First-principles data

an O vacancy with added F near the interface of SiO2 on the polar faces of 4H-SiC (0.9 Å into the amorphous SiO2 from interface 1, the Si face, (0001), of 4H-SiC against SiO2) was studied in TASK (remark: one site in one model; the same calculation in HSE06 missed its lab check), where its transition level above valence band of 4H-SiC (+1/0) equals 2.55 eV. A Zn atom (bonded to 4 O; 3.62 Å from the defect) at an O vacancy holding two H (charge +2; as one H on metal and a hydroxyl; the missing O was bonded to 1 In, 2 Ga and 1 Zn; nearest metals Ga at 1.7 Å, Ga at 2.2 Å, In at 2.4 Å, Zn at 2.5 Å and Zn at 3.6 Å) in amorphous In-Ga-Zn oxide (In:Ga:Zn = 1:2:1) was studied in r2SCAN meta-GGA (remark: such values missed their lab check; a learned potential made the glass), where its quadrupole coupling C_Q of ⁶⁷Zn equals -21.4 MHz and its field-gradient asymmetry η equals 0.45. An O atom (neighbours In at 2.10 Å (which has 4 O), In at 2.24 Å (6 O), In at 2.44 Å (6 O), In at 2.46 Å (6 O); 3.37 Å from the defect) at an O vacancy (charge +1; the missing O was bonded to 4 In; nearest metals In at 2.1 Å, In at 2.2 Å, In at 2.6 Å, In at 2.6 Å and In at 3.7 Å) in amorphous In-Ga-Zn oxide (In:Ga:Zn = 3:1:1) was studied in LAK on r2SCAN geometries (remark: a learned potential made the glass; the structure isn't a minimum in HSE06; it may ionize in a larger cell; this form is never the stable one in HSE06), where its net s spin on the atom (in its PAW sphere) equals 0.004 electrons and its net p spin on the atom (in its PAW sphere) equals 0.053 electrons. loss of neutral CO from MoBr2(CO)4⁻ to form MoBr2(CO)3⁻ in the gas phase was studied in ωB97M-V//ωB97X-D3(BJ) (remark: not checked against measurements), where its dissociation energy at 0 K equals 0.97 eV. Within PBEsol + Boltzmann transport with a constant mean free path, Al2CaGa2 (I4/mmm) (r2SCAN-optimized geometry) (remark: not checked against measurements) is found to have a transverse orbital magnetoresistance Δρ/ρ (averaged over three axes, with field times mean free path at 100 T nm) of 4.3 %, a transverse orbital magnetoresistance Δρ/ρ (averaged over three axes, with field times mean free path at 1000 T nm) of 74 %, a longitudinal orbital magnetoresistance Δρ/ρ (averaged over three axes, with field times mean free path at 100 T nm) of 2.3 % and a longitudinal orbital magnetoresistance Δρ/ρ (averaged over three axes, with field times mean free path at 1000 T nm) of 26 %. Within HSE06 hybrid DFT, the (H_i + O_i) complex in polar orthorhombic HfO2 (Pca21) (charge 0, spin 1/2, about C1 symmetry, nucleus: O with 1 O at 2.05 Å and 3 Hf at 2.09 to 2.22 Å, 2.05 Å from the atom with the most spin) (remark: this charge is never the stable one; the electron may be partly the host's own) is found to have a principal ¹⁷O hyperfine value (smallest in size) of 3.78 MHz, a principal ¹⁷O hyperfine value (middle in size) of 4.33 MHz, a principal ¹⁷O hyperfine value (largest in size) of -203 MHz and a core-polarization part of the isotropic ¹⁷O hyperfine coupling of 59.3 MHz. gaseous PH2Et (name: ethylphosphine) was studied in ωB97M-V//ωB97X-D3(BJ), where its change in the cation's energy on relaxing from the neutral's geometry equals -0.63 eV. Within DFT (PBEsol), iridium cluster (n = 5) on a bare TiN(100) substrate (lowest-energy isomer identified, without surface reaction) (remark: the same calculation in r2SCAN+rVV10 missed its lab check; a larger cell may hold a lower, longer shape) is found to have a binding energy per atom against isolated adatoms (positive if bound) of 1.27 eV, an energy to detach one atom as an isolated adatom of 1.71 eV, an energy per atom relative to the bulk metal of 1.80 eV, a binding energy per atom against free atoms (positive if bound) of 6.57 eV and an energy to split into adsorbed clusters of 3 and 2 atoms of 2.54 eV. Within PBE0-D3(BJ), the gas-phase reaction GaH2(OiPr) → GaH + iPrOH (remark: not checked against measurements) is found to have an activation enthalpy at 298 K (one step) of 223.2 kJ/mol and an activation entropy at 298 K and 1 bar (one step) of 9 J/(mol K). Within transition-state theory on HSE06-D3(BJ)//r2SCAN+rVV10, the reaction N-SiH2(NEt2)* + NH2 → N-SiH(NEt2)* + NH3 (hydrogen abstraction by a radical; following N-H* + SiH2(NEt2)2 → N-SiH2(NEt2)* + HNEt2; the grafted Si is bonded to one NH of the surface) on β-Si3N4(0001) surface with 6.0 NH2/nm² and 6.0 NH/nm² (computational cell spanning 1.50 nm^2) (remark: not checked against measurements) is found to have a log10 of the rate of crossing the barrier in s⁻¹ (from the gas at 1 Torr, per free site, 200 °C) of 4.9, a log10 of the rate of crossing the barrier in s⁻¹ (from the gas at 1 Torr, per free site, 300 °C) of 4.7, a log10 of the rate of crossing the barrier in s⁻¹ (from the gas at 1 Torr, per free site, 400 °C) of 4.5, a log10 of the rate constant of crossing the barrier in s⁻¹ (from the adsorbed state, 100 °C) of 11.1, a log10 of the rate constant of crossing the barrier in s⁻¹ (from the adsorbed state, 200 °C) of 11.2 and a log10 of the rate constant of crossing the barrier in s⁻¹ (from the adsorbed state, 300 °C) of 11.2. Within rev-vdW-DF2, an ordered monolayer of the thiol C12H10S (R-SH → RS* + H*, R = biphenyl-4-yl, H* on a surface anion) on pristine Cu2O(111) (packing density 3.23 molecules/nm², 1 per supercell) (remark: this kind of calculation missed its lab check; such tilts were far too large; a non-stoichiometric surface may be more stable; includes a rearrangement of the surface) is found to have a tilt of the tails from the surface normal of 48 degrees. Within r2SCAN ΔSCF, an O atom (neighbours Ga at 1.81 Å (which has 4 O), Zn at 1.92 Å (4 O), In at 2.11 Å (5 O); 2.8 Å from the defect) at an O vacancy (charge 0; the missing O was bonded to 2 In, 1 Ga and 1 Zn; nearest metals Ga at 1.8 Å, In at 2.1 Å, In at 2.1 Å, Zn at 2.5 Å and Ga at 3.5 Å) in amorphous phase of In-Ga-Zn-O with 5:1:3 cation stoichiometry (remark: not checked against measurements; a learned potential made the glass) is found to have a core-level O 1s binding-energy shift (relative to its element's mean in the defect-free film) of 0.34 eV. Within r2SCAN+rVV10, a ferroelectric orthorhombic (Pca2_1) Hf0.5Zr0.5O2 (001) film sandwiched between short-circuited NiO2-terminated LaNiO3(001) electrodes (8 cation planes thick, ordered alloy, cubic perovskite LaNiO3 strained to fit the film, abrupt single-domain model, polarization counted from cubic fluorite, at the interface that the polarization points away from) (remark: not checked against measurements; the electrode is strained by up to 6.2%; an electrode reconstructed) is found to have an areal density of contacts from the film's Hf to the electrode's Ni of 7.6 per nm², a shortest length of contacts from the film's Hf to the electrode's Ni of 3.14 Å and a mean length of contacts from the film's Hf to the electrode's Ni of 3.36 Å. a near-interface Ge dangling-bond defect backed by one Ge and two Si at SiO2 on relaxed Si0.5Ge0.5(001) (0.9 Å into the Si0.5Ge0.5 from interface 1, total charge 0, reaction: Ge• + H2 → Ge-H + H) was studied in r2SCAN+rVV10 (remark: one path at one site in one model; the released atom ends up bonded, not free; the same calculation in HSE06 missed its lab check), where its energy of the initial state relative to the neutral dangling bond alone and H2 in the gas equals -0.10 eV, its energy of the transition state relative to the neutral dangling bond alone and H2 in the gas equals 1.26 eV, its energy of the final state relative to the neutral dangling bond alone and H2 in the gas equals 0.09 eV and its reaction energy from separated reactants to separated products equals 1.33 eV. Within HISS + transition-state theory with r2SCAN prefactors, interstitial H in amorphous In-Ga oxide (In:Ga = 1:5) (180-atom sample no. 6) (remark: a learned potential made the glass; the activation energy is too high, to judge by measurements) is found to have a log10 of the defect's diffusivity in cm²/s (at 100 °C, Fermi level at the conduction band minimum, with trapping at charge -1) of -22.0, a log10 of the defect's diffusivity in cm²/s (at 200 °C, Fermi level at the conduction band minimum, with trapping at charge -1) of -17.5, a log10 of the defect's diffusivity in cm²/s (at 300 °C, Fermi level at the conduction band minimum, with trapping at charge -1) of -14.6 and a log10 of the defect's diffusivity in cm²/s (at 400 °C, Fermi level at the conduction band minimum, with trapping at charge -1) of -12.6. the reaction Ru(EtCp)2* → Ru(cyclo[C(CHCH3)CHCHCHCH])(EtCp)* + H* on Ru(0001) precovered with 1.3 (EtCp) per nm² (periodic surface cell of 1.59 square nanometres) was studied in RPBE//rev-vdW-DF2 (remark: any barrier to entering the layer is left out), where its energy of the transition state relative to the gas-phase reactant equals 2.05 eV. Within RPBE on rescaled r2SCAN geometries, a free-standing 1.94 nm thick (100) film of RhAl (Pm-3m) (13 atomic layers, both faces Al-terminated) is found to have a largest atomic magnetic moment of 0.21 μB, a lowest atomic magnetic moment (negative if opposed to the largest) of 0.00 μB and a net sum of the atomic magnetic moments (per 13-atom cell) of 0.70 μB. An O atom (bonded to 2 Ga and 1 Zn; 3.71 Å from the defect) at interstitial H (charge -1; as H on metal; nearest metals Zn at 1.8 Å, In at 1.8 Å, Ga at 2.6 Å, Zn at 2.9 Å and Zn at 3.0 Å) in amorphous phase of In-Ga-Zn-O with 1:3:2 cation stoichiometry was studied in LAK on r2SCAN geometries (remark: such values missed their lab check; a learned potential made the glass; usually not the lowest form at this charge), where its quadrupole coupling C_Q of ¹⁷O equals 4.69 MHz. Within harmonic transition-state theory on RPBE//rev-vdW-DF2, CF4* → CF3* + F* on Cu(111) is found to have a log10 of the forward rate constant in s⁻¹ (200 °C) of -6.9, a log10 of the forward rate constant in s⁻¹ (300 °C) of -3.3, a log10 of the forward rate constant in s⁻¹ (400 °C) of -0.7, a log10 of the backward rate constant in s⁻¹ (300 °C, per site at unit coverages) of 2.9 and a log10 of the reaction probability per collision from the gas (300 °C) of -18.8. Within r2SCAN meta-GGA, an O atom (neighbours Ga at 1.88 Å (which has 4 O), Zn at 2.00 Å (4 O), Zn at 2.13 Å (4 O), In at 2.26 Å (4 O); 3.31 Å from the defect) at an O vacancy (charge +1; the missing O was bonded to 2 In and 1 Ga; nearest metals In at 1.9 Å, In at 2.2 Å, Ga at 2.9 Å, Ga at 3.2 Å and Zn at 3.2 Å) in low-density a-InGaZnO4 (ρ = 5.53 g/cm³) (remark: not checked against measurements; a learned potential made the glass; this form is never the stable one in HSE06) is found to have an isotropic ¹⁷O hyperfine coupling of -48.2 MHz, a principal ¹⁷O hyperfine value (smallest in size) of -36.3 MHz, a principal ¹⁷O hyperfine value (middle in size) of -36.4 MHz and a principal ¹⁷O hyperfine value (largest in size) of -72.1 MHz. Within ωB97M-V//ωB97X-D3(BJ), the gas-phase dissociation TiCpMe⁺ → TiCp + CH3⁺ (remark: not checked against measurements; a ground state's spin is unsure) is found to have a dissociation energy at 0 K of 6.58 eV. Hf-for-Ga substitution at the (10-10) 180° domain wall of wurtzite-structure GaN (zigzag IDB* wall, defect charge q = +1, A_wall = 99 Å² per defect) was studied in r2SCAN+rVV10 (remark: not checked against measurements; uncorrected for its images' field, which can attract the wall), where its binding energy to the wall (positive if they attract) equals 0.081 eV and its size of its energy difference between the two domains equals 0.000 eV. a single Ga atom inserted into an amorphous SiCN:H network with 21 at.% H (defect charge 0, ensemble average over cells) was studied in HSE06 on r2SCAN geometries (remark: not checked against measurements; the glass is a bond-switching model; charge or spin leaves the guest in some cells; the guest binds to a flaw of the glass in some cells), where its barrier to migrate 10 Å from its lowest site equals 3.58 eV. Within r2SCAN meta-GGA, an O atom (bonded to 2 In and 1 Ga; 3.30 Å from the defect) at interstitial H (charge -1; as H on metal; nearest metals In at 1.7 Å, Ga at 1.9 Å, Zn at 2.9 Å, Ga at 3.0 Å and Ga at 3.2 Å) in amorphous phase of In-Ga-Zn-O with 3:1:2 cation stoichiometry (remark: such values missed their lab check; a learned potential made the glass; usually not the lowest form at this charge) is found to have a quadrupole coupling C_Q of ¹⁷O of 5.64 MHz and a field-gradient asymmetry η of 0.59. Within DFT (PBEsol), the Si vacancy on Ca/Si-terminated R-3m CaSi2(11-20) (top atoms shifted to the lowest form found in the cut's own cell) (remark: not checked against measurements; may include the magnetism of the slab's underside; this form of the face wouldn't be stable in equilibrium) is found to have an effective formation energy (against the bulk, stoichiometric crystal at 300 °C) of 0.22 eV. the bcc Mo(110) / Al3-terminated C15 Al2Ca(111) junction (bottom-up layer order, 12:3 surface-cell ratio, up to 2.6% applied strain, close-packed rows parallel) was studied in LAK + Landauer transport (remark: the same calculation in r2SCAN missed its lab check on sharp joins of pure metals; an idealized interface), where its specific resistance equals 2.04 fΩ m², its mean electron reflection probability (incident from the lower Mo) equals 73.1 %, its mean electron reflection probability (incident from the upper Al2Ca) equals 49.3 % and its Landauer conductance per area equals 0.3006 ×10¹⁵ S/m². TaCl5* + AlH3* → AlH3Cl* + TaCl4* on Al3Ta(110) (Al termination) was studied in RPBE//rev-vdW-DF2, where its activation barrier from the separately adsorbed reactants equals 0.65 eV. the reaction MoO(Cp)* → Mo(Cp)* + O* on Mo(110) was studied in rev-vdW-DF2 (remark: this method missed its lab check; the barrier may be too low, as DFT didn't follow the whole path), where its activation barrier from the adsorbed reactant equals 0.54 eV. The reaction NMe2* + H* → HNMe2 (ligand's removal by adsorbed hydrogen; following HNMe2 → NMe2* + H*) on Ir(111) surface, no adsorbates or surface termination groups (1.02 nm² simulation cell) was studied in RPBE//r2SCAN+rVV10 (remark: not checked against measurements), where its reaction energy (to the separated products) equals -0.29 eV, its reaction energy (to the adsorbed products, before desorption) equals -0.75 eV and its desorption energy of the gaseous product equals 0.46 eV. The etch step ClF(g) → Cl (on the site's own Si) + F (on the site's own Si), with the surface's Si-Si (the named bond) and Si-F parted (the first reaction of ClF near the Si-Si back bond of (*Si)3SiF) on Si(111), with one F on each top Si atom (1.15 nm² cell) was studied in HSE06-D3(BJ)//r2SCAN+rVV10 (remark: not checked against measurements), where its adsorption energy before reaction (negative if bound) equals -0.09 eV and its reaction energy (from the separated reactants to the product) equals -3.70 eV. Within ωB97M-V//ωB97X-D3(BJ), gaseous (CH3)2SiNH (remark: not checked against measurements; the ion is at best metastable) is found to have an adiabatic electron affinity of -0.02 eV. Within LAK on r2SCAN geometries, an O atom (bonded to 4 In; 3.26 Å from the defect) (the higher in coupling of 2 such) at an O vacancy (charge +2; the missing O was bonded to 4 In; nearest metals In at 2.2 Å, In at 2.5 Å, In at 2.9 Å, In at 3.0 Å and In at 3.6 Å) in amorphous In2O3 (remark: such values missed their lab check; a learned potential made the glass) is found to have a quadrupole coupling C_Q of ¹⁷O of 2.91 MHz.